DFT results

## wurtzite AlN (#186), Sc replacing Al next to Li replacing Al, charge +1, spin 3/2, about Cs symmetry, nucleus: N with 3 Al at 1.91 to 1.94 Å and 1 Li at 2.11 Å, with the most spin
HSE results
p-orbital spin population in the atom's PAW sphere: 0.480 electrons

## monoclinic ZrO₂ (#14), Ta replacing Zr, total magnetization (μB): 0 for q = +1, 1 for q = 0
DD-r2SCAN results
remark: the host also self-traps holes; such values missed their lab check
vertical transition energy for radiative hole capture, initial charge state 0: 4.06 eV
vertical optical ionization energy, hole to the valence band, initial charge state +1: 5.76 eV

## α-SnO (P4/nmm), N on O's site next to a vacancy of O, charge -1
r²SCAN results
remark: such values missed their lab check, which had only other elements
initial-state chemical shift of the Sn 3d binding energy with respect to the defect-free host, averaged over 2 atoms located 1.7 Å from the center of the defect: -0.34 eV
initial-state chemical shift of the Sn 3d binding energy with respect to the defect-free host, averaged over 2 atoms located 3.1 Å from the center of the defect: -0.23 eV
initial-state chemical shift of the Sn 3d binding energy with respect to the defect-free host, averaged over 2 atoms located 3.2 Å from the center of the defect: -0.36 eV

## amorphous indium zinc oxide with an atomic In:Zn ratio of 5:1, In atom (neighbours O at 2.15, 2.23, 2.33, 2.34, 2.51 and 2.56 Å; H at 1.73 Å; nearest metal Zn at 3.29 Å; 1.73 Å from the defect) at an O vacancy with one H 2.8 Å away (charge -1; as H on metal; the missing O was bonded to 3 In; the metals nearest to the vacant site are In at 1.5 Å, In at 1.9 Å, In at 2.3 Å, In at 2.8 Å and In at 3.4 Å)
HSE06 on r2SCAN geometries results
remark: such values missed their lab check, which had only other elements; a learned potential made the glass; metals trap two of the electrons, and in HSE06 such forms are almost never as stable as charge +1
nuclear quadrupole interaction constant C_Q(¹¹⁵In): -448 MHz
electric field gradient asymmetry parameter: 0.28

## amorphous In-Ga-Zn oxide (In:Ga:Zn = 2:1:3), O atom (bonded to 4 Zn; 3.06 Å from the defect) at an O vacancy holding two H (charge +2; as one H on metal and a hydroxyl; the missing O was bonded to 1 Ga and 3 Zn; nearest metals Zn at 1.9 Å, Zn at 2.0 Å, Zn at 2.3 Å, Ga at 3.1 Å and Zn at 3.4 Å)
LAK on r2SCAN geometries results
remark: such values missed their lab check; a learned potential made the glass
electric quadrupole coupling constant C_Q of the O-17 nucleus: -2.40 MHz

## zinc on the aluminum site near the interface of a-Al₂O₃ on a-InGaZn₄O₇, at a depth of 5.1 Å in amorphous Al₂O₃ from interface 2, 5-fold coordinated by O
HSE results
remark: one site in one model; a metastable level; this method missed its lab check; includes rebonding
vertical defect level above the valence band edge of amorphous InGaZn₄O₇, charge state 0 to -1: 2.78 eV
Franck-Condon relaxation energy in charge state -1 after the vertical transition from 0: 1.73 eV
mass-weighted structural difference between the equilibrium geometries in charge states 0 and -1: 5.5 amu^½ Å

## alpha-Ge, substitutional Si atom next to a substitutional N atom, Cs-symmetric defect with net charge -1, using measured cell parameters
HSE results
defect bond length d_N-Si from a single-k-point calculation in the 64-site supercell: 1.772 Å

## single Sc-for-Mo substitution 1.2 Å deep in the Si-terminated (101̄1) slab of hexagonal MoSi₂
RPBE on rescaled rev-vdW-DF2 geometries results
remark: the same calculation in rev-vdW-DF2 missed its lab check on pure metals
reaction energy ΔE for host + Sc(s) → Sc-substituted host + Mo(s): -0.23 eV
energy of segregation from the corresponding site 4.6 Å deep to this site (negative if favorable): -0.87 eV